Calculated properties

AuAgI₂ (#160) | HSE06@PBE | calculated bandgap energy: 1.14 eV
ordered SnS₀.₂₅Te₁.₇₅ (#156) | SCAN (remark: doubtful: it includes the strain energy of another functional's geometry) | ΔH_f: 0.00 eV/atom
Cs₄GaVCl₁₂ (#166) | GGA-PBEsol | mean atomic volume: 29.1 A^3/atom
Pb₂NbZrO₆ (#123), (001) in-plane biaxial strain of +2%, no out-of-plane cell relaxation | CHGNet 0.3.0 (machine-learned potential) | E_strained − E_unstrained: 12.64 meV/atom | mean in-plane stress σ_∥ (positive = tensile): 6.380 GPa